DFT results

[DFT-r2SCAN] amorphous InGaZnO4, O atom (bonded to 1 In, 1 Ga and 2 Zn; 2.92 Å from the defect) at an O vacancy (charge 0; the missing O was bonded to 2 In and 2 Ga; nearest metals In at 1.6 Å, Ga at 2.0 Å, Ga at 2.4 Å, In at 2.6 Å and Zn at 2.9 Å) (remark: not checked against measurements; a learned potential made the glass; with the core hole its sign may differ): initial-state O 1s core-level shift (CLS) from the mean O binding energy in the defect-free film = 0.55 eV, ΔE_B(O 1s, initial state) with respect to the same site in the defect-free cell = 0.19 eV